Computed values

H-terminated Si(100)-(2×1) (one H per dimer atom) vs. a-SiO<sub>2</sub> (4.1 OH/nm²), initial uptake of HfCl4 with no inhibitor, precursor partial pressure 10 Pa by transition-state theory on r²SCAN+rVV10 (no better than guessing on published processes) (remark: this method missed its lab check on sticking probabilities; first steps on ideal surfaces, not a film's selectivity; one patch of a glass that a learned potential made; the limits are for a further step that takes 1 s or no time; the slab has a lower form; this approach missed its lab check on selectivity) → lower bound for the base-10 logarithm of the ratio of uptake rates on H-passivated Si versus SiO<sub>2</sub> at 150 °C -20.1, lower bound for the base-10 logarithm of the ratio of uptake rates on H-passivated Si versus SiO<sub>2</sub> at 250 °C -17.1, lower bound for the base-10 logarithm of the ratio of uptake rates on H-passivated Si versus SiO<sub>2</sub> at 350 °C -15.0, upper limit of log10 selectivity (ratio of uptake rates) for H-terminated Si over SiO<sub>2</sub> at 150 °C -13.7, upper limit of log10 selectivity (ratio of uptake rates) for H-terminated Si over SiO<sub>2</sub> at 250 °C -11.9, upper limit of log10 selectivity (ratio of uptake rates) for H-terminated Si over SiO<sub>2</sub> at 350 °C -10.7